Simulation summary

HSE06@PBE run on ordered LiTa0.5Nb0.5O3 (space group R-3) finished: calculated band-gap energy = 4.7 eV